Simulation summary

Formula; Symmetry; System; Functional; Result
BaCuGe3; I4mm; -; DFT (r2SCAN); N(E) within ~0.2 eV of E_F 0.197 states/eV per atom
orthorhombic AlAgTe2(110) surface; #31; slab thickness = 7.9 Å; DFT (r2SCAN); surface energy γ 0.24 J m-2